Simulation summary

Within self-consistent phonons (a learned potential corrected by r2SCAN, on DFT's structure as the potential relaxed it when warm), Cs₃IO₅ (Cmcm) is found to have a static frequency of the softest mode that doubles the cell at 300 K by SCPH in a potential corrected to r2SCAN of -11 cm⁻¹, a static frequency of the lowest optical mode at Γ at 300 K by SCPH in a potential corrected to r2SCAN of 42 cm⁻¹, a lowest static frequency in the superlattice at 300 K by SCPH in a potential corrected to r2SCAN of -11 cm⁻¹ and an anharmonicity σ at 300 K by SCPH in a potential corrected to r2SCAN of 0.28.